Computed values

Within MACE-MPA-0 (machine-learned potential), CrGeO4 (space group I41md, no. 109) is found to have a volume of 9.9 Å³ per atom.
SnTi2Se6 (space group P-31m, no. 162) was studied in r2SCAN+D3(BJ), where its volume equals 23.4 Å³ per atom.